Simulation summary

| formula | space group | case | theory | remark | formation energy [eV/atom] | observed |
|---|---|---|---|---|---|---|
| AlGaLi2Te4 | I-4 | - | MS2 | doubtful: it includes the strain energy of another functional's geometry | -0.72 | - |
| CGeOSSi | Cc | - | LAK | doubtful: it includes the strain energy of another functional's geometry | -0.59 | - |
| SSb2Te2 | R3m | free-standing 2D crystal, 1 layer | r²SCAN+D3(BJ) | doubtful: it includes the strain energy of another functional's geometry | -0.09 | - |
| Cd2MnS3 | Imm2 | - | MACE-MPA-0 (machine-learned potential) | - | -0.63 | - |
| NbRu2Ta | P2/m | - | rev-vdW-DF2 | doubtful: it includes the strain energy of another functional's geometry | -0.30 | - |
| CaPbTe2 | R-3m | - | TPSS | doubtful: it includes the strain energy of another functional's geometry | -1.05 | - |
| In4AlGa3P4As4 | P1 | - | PET-OMat-S (machine-learned potential) | - | -0.30 | - |
| InGaAlAs3 | P3m1 | - | revPBE+D3(BJ) | doubtful: it includes the strain energy of another functional's geometry | -0.21 | - |
| HfNbS4 | P2/m | - | PBE+D3(BJ) | - | -1.38 | - |
| MoO6W | Pm | free-standing 2D crystal, 1 layer | LDA | doubtful: it includes the strain energy of another functional's geometry | -2.28 | - |
| OZn | F-43m | - | PBEsol | - | -1.46 | OZn (P63mc): formation enthalpy -83.17 kcal/mol, or -1.803 eV/atom (powder, 298 K, inactive, BET 0.5 m2/g) |
| LaRhSi3 | I4mm | - | PBE | - | -0.83 | - |
| LaO7ScSi2 | C2 | - | MACE-MPA-0 (machine-learned potential) | - | -3.35 | - |
| CoNbTe2 | P2_1/c | free-standing 2D crystal, 1 layer | MACE-MPA-0 (machine-learned potential) | doubtful: it includes the strain energy of another functional's geometry | -0.38 | - |
| GaInSSe | R3m | - | rev-vdW-DF2 | doubtful: it includes the strain energy of another functional's geometry | -0.56 | - |
| CoFeReTi | P4mm | - | LDA | - | -0.09 | - |
| C14 HfAl2 | P63/mmc | - | PBEsol | doubtful: it includes the strain energy of another functional's geometry | -0.45 | - |
| CuO4Sn3 | Pmm2 | free-standing 2D crystal, 1 layer | PBE+D3(BJ) | - | -0.97 | - |
| rock-salt KCl | Fm-3m | - | PBE+D3(BJ)-ATM | - | -2.12 | formation enthalpy -436.75 kJ/mol (298.15 K) |
| Cu2In2SSe3 | C2 | - | LDA | - | -0.45 | - |
| Au3Cu5Sn8 | P2/m | - | PBEsol | - | -0.13 | - |
| FeNiTe2 | P-3m1 | - | PBE | doubtful: it includes the strain energy of another functional's geometry | 0.20 | - |
| HfPtSe4 | - | sheet | PBEsol | - | -0.82 | - |
| I3PbTl | Cmcm | - | AM05 | - | -0.92 | - |
| 2H-GeSi | - | - | r2SCAN | - | 0.03 | - |
| N3Ti2Zr | P-3m1 | - | PBE | doubtful: it includes the strain energy of another functional's geometry | -1.69 | - |
| O6PbSi2Sr | P4/mmm | - | revTPSS | doubtful: it includes the strain energy of another functional's geometry | -2.41 | - |
| MoNbSe4 | Pmma | - | SevenNet-l3i5 (machine-learned potential) | doubtful: it includes the strain energy of another functional's geometry | -0.73 | - |
| Al2In4P3Sb3 | Cm | - | TPSS | doubtful: it includes the strain energy of another functional's geometry | -0.13 | - |
| CoCu2Ni5 | Pm | - | PBEsol | - | 0.03 | - |
| Ag4O3S5Si2Zn2 | P1 | - | WC | doubtful: it includes the strain energy of another functional's geometry | -0.83 | - |
| MoTe4W | Pmn2_1 | free-standing 2D crystal, 1 layer | LDA | doubtful: it includes the strain energy of another functional's geometry | -0.14 | - |